First-principles data

At the PBEsol level, ordered Ti3Al0.5In0.5C (space group Pmma) (2/2 SL) shows a density of states within about 0.4 eV of the Fermi energy of 0.667 states/eV per atom.